DFT results

HCO* → CH* + O* on Ru(10-11); rev-vdW-DF2 (remark: not checked against measurements); reaction energy relative to isolated adsorbed species, without coadsorbate interactions: -1.33 eV
the reaction Mo(C6H6)(CO)2* → Mo(CO)2* + C6H6* on Mo(110); RPBE//rev-vdW-DF2 (remark: this method puts whole depositions too far uphill); reaction energy relative to isolated adsorbed species, without coadsorbate interactions: 0.14 eV